Simulation summary

| Crystal | Symmetry | Functional | Valence-band spin splitting Δ_v [meV] | Spin-splitting energy ΔE (CB) [meV] |
|---|---|---|---|---|
| In7AlSb8 | F-43m | r2SCAN + SOC | 0.00 | 0.00 |